Q: What does rev-vdW-DF2 give for the reaction IrF6(g) + 3/2 SiHCl3(g) + 3/2 H2(g) → Ir(s) + 3/2 SiF4(g) + 9/2 HCl(g) (remark: this method missed its lab check, putting depositions too far uphill)?
A: The electronic reaction energy is -10.09 eV, the reaction free energy with each gas at 1 bar (200 °C) is -11.38 eV, the reaction free energy with each gas at 1 bar (300 °C) is -11.65 eV and the reaction free energy with each gas at 1 bar (400 °C) is -11.91 eV.

Task: estimate the r2SCAN+rVV10//rev-vdW-DF2 result for the reaction 1/2 [RhCl(CO)2]2(g) + 1/4 [AlH(CH3)2]2(g) → Rh(s) + 1/2 Al(CH3)Cl2(g) + 2 CO(g) + 1/2 CH4(g) (remark: this method missed its lab check, putting depositions too far uphill).
Answer: electronic reaction energy 0.43 eV, reaction free energy with each gas at 1 bar (200 °C) -1.15 eV, reaction free energy with each gas at 1 bar (300 °C) -1.45 eV and reaction free energy with each gas at 1 bar (400 °C) -1.75 eV

Q: What does optB88-vdW//rev-vdW-DF2 give for the reaction TiCl4(g) + 2 SiCl4(g) + 6 H2(g) → TiSi2(s) + 12 HCl(g) (remark: this method missed its lab check, putting depositions too far uphill)?
A: The electronic reaction energy is 9.89 eV, the reaction free energy with each gas at 1 bar (200 °C) is 7.62 eV, the reaction free energy with each gas at 1 bar (300 °C) is 7.14 eV and the reaction free energy with each gas at 1 bar (400 °C) is 6.67 eV.

Task: estimate the optB88-vdW//rev-vdW-DF2 result for the reaction Ru(dmpd)2(g) + 14 (CH3)2NNH2(g) → Ru(s) + 14 CH3NCH2(g) + 14 HCN(g) + 25 H2(g) (dmpd: 2,4-dimethylpentadienyl) (remark: this method missed its lab check, putting depositions too far uphill).
Answer: electronic reaction energy 24.81 eV, reaction free energy with each gas at 1 bar (200 °C) -8.69 eV, reaction free energy with each gas at 1 bar (300 °C) -14.18 eV and reaction free energy with each gas at 1 bar (400 °C) -19.75 eV

Task: estimate the rev-vdW-DF2 result for the reaction 3 Al(CH3CH(CH2)CH3)3(g) + Cu(P(CH3)3)Cp(g) → CuAl2(s) + Al(CH3CH(CH2)CH3)2Cp(g) + 7 CH3C(CH2)CH3(g) + P(CH3)3(g) + 7/2 H2(g) (remark: this method missed its lab check, putting depositions too far uphill).
Answer: electronic reaction energy 3.68 eV, reaction free energy with each gas at 1 bar (200 °C) -3.25 eV, reaction free energy with each gas at 1 bar (300 °C) -4.47 eV and reaction free energy with each gas at 1 bar (400 °C) -5.70 eV

Task: estimate the RPBE//rev-vdW-DF2 result for the reaction MoO2I2(g) + H2(g) → Mo(s) + O2(g) + 2 HI(g) (remark: this method missed its lab check, putting depositions too far uphill).
Answer: electronic reaction energy 5.55 eV, reaction free energy with each gas at 1 bar (200 °C) 4.83 eV, reaction free energy with each gas at 1 bar (300 °C) 4.70 eV and reaction free energy with each gas at 1 bar (400 °C) 4.57 eV

Q: What does r2SCAN+rVV10//rev-vdW-DF2 give for the reaction 5 Al(N(CH3)2)3(g) + TiCpCl3(g) → TiAl2(s) + 3 AlCl(g) + 15 CH3NCH2(g) + 5/2 C2H2(g) + 15/2 H2(g) (remark: this method missed its lab check, putting depositions too far uphill)?
A: The electronic reaction energy is 35.32 eV, the reaction free energy with each gas at 1 bar (200 °C) is 16.24 eV, the reaction free energy with each gas at 1 bar (300 °C) is 12.89 eV and the reaction free energy with each gas at 1 bar (400 °C) is 9.53 eV.

Task: estimate the r2SCAN+rVV10//rev-vdW-DF2 result for the reaction Co(iPr-dad)2(g) + 2 SiH3CH3(g) → CoSi2(s) + 8/3 CH3CCH(g) + 2 CH3CN(g) + 2 C2H4(g) + 2 HCN(g) + 26/3 H2(g) (iPr-dad: 1,4-diisopropyl-1,4-diazabutadiene) (remark: this method missed its lab check, putting depositions too far uphill).
Answer: electronic reaction energy 14.23 eV, reaction free energy with each gas at 1 bar (200 °C) 2.37 eV, reaction free energy with each gas at 1 bar (300 °C) 0.31 eV and reaction free energy with each gas at 1 bar (400 °C) -1.77 eV

Task: estimate the RPBE//rev-vdW-DF2 result for the reaction Co(iPr-amd)2(g) + 3/2 Al(CH3)2Cl(g) → CoAl(s) + 1/2 AlCl3(g) + 17/6 CH3CHCH2(g) + 2 CH3CN(g) + 2 HCN(g) + 9/2 CH4(g) (iPr-amd: N,N'-diisopropylacetamidinate) (remark: this method missed its lab check, putting depositions too far uphill).
Answer: electronic reaction energy 0.61 eV, reaction free energy with each gas at 1 bar (200 °C) -6.89 eV, reaction free energy with each gas at 1 bar (300 °C) -8.29 eV and reaction free energy with each gas at 1 bar (400 °C) -9.66 eV

Task: estimate the optB88-vdW//rev-vdW-DF2 result for the reaction Ni(iPr-dad)2(g) + 4 SiH3Cl(g) → NiSi2(s) + 4 CH3C(CH2)NH2(g) + 2 SiCl2(g) + 2 C2H4(g) + 4 H2(g) (iPr-dad: 1,4-diisopropyl-1,4-diazabutadiene) (remark: this method missed its lab check, putting depositions too far uphill).
Answer: electronic reaction energy 3.62 eV, reaction free energy with each gas at 1 bar (200 °C) -1.89 eV, reaction free energy with each gas at 1 bar (300 °C) -3.00 eV and reaction free energy with each gas at 1 bar (400 °C) -4.10 eV

Q: What does rev-vdW-DF2 give for the reaction 2 Ni(dmap)2(g) + 2 SiHCl3(g) → Ni2Si(s) + 4 CH3N(CH3)CH2C(CH3)O(g) + SiCl4(g) + 2 H2(g) + 2 HCl(g) (dmap: 1-dimethylamino-2-propoxide) (remark: this method missed its lab check, putting depositions too far uphill)?
A: The electronic reaction energy is 1.91 eV, the reaction free energy with each gas at 1 bar (200 °C) is -3.12 eV, the reaction free energy with each gas at 1 bar (300 °C) is -4.03 eV and the reaction free energy with each gas at 1 bar (400 °C) is -4.93 eV.

Q: What does optB88-vdW//rev-vdW-DF2 give for the reaction MoCl4(g) + 3 SiH3N(CH3)2(g) → MoSi2(s) + SiCl4(g) + 3 CH3NCH2(g) + 6 H2(g) (remark: this method missed its lab check, putting depositions too far uphill)?
A: The electronic reaction energy is 0.58 eV, the reaction free energy with each gas at 1 bar (200 °C) is -3.25 eV, the reaction free energy with each gas at 1 bar (300 °C) is -3.91 eV and the reaction free energy with each gas at 1 bar (400 °C) is -4.57 eV.

Q: What does rev-vdW-DF2 give for the reaction 7/2 [Al(N(CH3)2)3]2(g) + TiF4(g) → Al3Ti(s) + 4 Al(N(CH3)2)2F(g) + 13 CH3NCH2(g) + 13/2 H2(g) (remark: this method missed its lab check, putting depositions too far uphill)?
A: The electronic reaction energy is 24.19 eV, the reaction free energy with each gas at 1 bar (200 °C) is 6.95 eV, the reaction free energy with each gas at 1 bar (300 °C) is 3.88 eV and the reaction free energy with each gas at 1 bar (400 °C) is 0.80 eV.